With MACE-MPA-0 (machine-learned potential), we obtain for a (10-10)-oriented NiAs-type VP surface [P63/mmc] (8.0 Å thick layer) a surface formation energy of 1.65 J m-2.

Calculations on a (001)-oriented HfMo2Si6 surface [C222] (13.0 Å thick layer) with PET-OMAD-S (machine-learned potential) yield a surface formation energy of 2.01 J m-2.

Calculations on a (11-20)-oriented hexagonal Ag2O surface [P-3m1] (7.7 Å thick layer) with PBEsol yield a surface formation energy of 1.06 J m-2.

With r²SCAN+rVV10, we obtain for the (11-20) surface of BiGaO3 [R3c] (11.0 Å film) (remark: doubtful: it includes the strain energy of another functional's geometry) a surface formation energy of 1.40 J m-2.

Calculations on a (001)-oriented Zr3CN2 surface [I4/mmm] (20.9 Å thick layer) with PBE yield a surface formation energy of 1.13 J m-2.

With PBEsol, we obtain for a (11-20)-oriented ordered PbS0.5Se0.5 surface [R-3m] (8.6 Å thick layer) (remark: doubtful: it includes the strain energy of another functional's geometry) a surface formation energy of 0.35 J m-2.

Calculations on a (10-10)-oriented wurtzite InP surface (14.6 Å thick layer) with MACE-MPA-0+D3(BJ) (machine-learned potential) yield a surface formation energy of 0.72 J m-2. In the lab, InP (F-43m) shows a surface energy of 0.86 J/m² (single crystal, (110) face, indentation bend fracture).

Calculations on a (110)-oriented MgWO4 surface [I41/amd] (9.5 Å thick layer) with LDA (remark: doubtful: it includes the strain energy of another functional's geometry) yield a surface formation energy of 0.74 J m-2.

Calculations on a (11-20)-oriented CoNiSi4 surface [R-3m] (5.7 Å thick layer) with PET-OMat-S (machine-learned potential) yield a surface formation energy of 1.52 J m-2.

Calculations on a (11-20)-oriented ordered Mg0.5Cd0.5Te surface [R3m] (6.9 Å thick layer) with PET-OMAD-S (machine-learned potential) yield a surface formation energy of 0.32 J m-2.

Calculations on a (001)-oriented WMo2 surface [I4/mmm] (9.4 Å thick layer) with PBEsol yield a surface formation energy of 3.55 J m-2.

With PBEsol, we obtain for a (110)-oriented Ru2CoNi surface [Pmmm] (8.4 Å thick layer) a surface formation energy of 2.51 J m-2.

With PBE, we obtain for a (11-20)-oriented C3Si surface [R3m] (4.3 Å thick layer) a surface formation energy of 1.62 J m-2.

Calculations on a (11-20)-oriented Cd3SSe2 surface [P-3m1] (3.9 Å thick layer) with RPBE (remark: doubtful: it includes the strain energy of another functional's geometry) yield a surface formation energy of 0.22 J m-2.

With LDA, we obtain for a (100)-oriented C54 TiGe2 surface [Fddd] (4.9 Å thick layer) a surface formation energy of 1.26 J m-2.

Calculations on a (010)-oriented ordered In0.8Al0.2Sb surface [Cm] (9.1 Å thick layer) with SevenNet-l3i5 (machine-learned potential) yield a surface formation energy of 0.31 J m-2.

With MACE-MPA-0 (machine-learned potential), we obtain for a (010)-oriented CuAuTe surface [Cmcm] (17.7 Å thick layer) a surface formation energy of 0.19 J m-2.

With SevenNet-l3i5 (machine-learned potential), we obtain for a (10-10)-oriented CoCu surface [P-3m1] (4.3 Å thick layer) a surface formation energy of 1.83 J m-2.

Calculations on a (101)-oriented CuO surface [P42/mmc] (10.1 Å thick layer) with PBE (remark: doubtful: it includes the strain energy of another functional's geometry) yield a surface formation energy of 0.53 J m-2.

With PBE, we obtain for the (11-20) surface of In2PAs [R3m] (6.4 Å film) a surface formation energy of 0.54 J m-2.

With PW91, we obtain for a (11-20)-oriented PtCoO2 surface [R-3m] (7.0 Å thick layer) (remark: doubtful: it includes the strain energy of another functional's geometry) a surface formation energy of 1.69 J m-2.

With PBE, we obtain for a (11-20)-oriented TaNbC surface [P3m1] (4.7 Å thick layer) (remark: doubtful: it includes the strain energy of another functional's geometry) a surface formation energy of 3.17 J m-2.

Calculations on the (100) surface of TlGaSeTe [P4/mbm] (8.5 Å film) with PET-OMat-S (machine-learned potential) yield a surface formation energy of 0.10 J m-2.

Calculations on a (11-20)-oriented WSiC2 surface [R3m] (6.2 Å thick layer) with PBEsol yield a surface formation energy of 2.21 J m-2.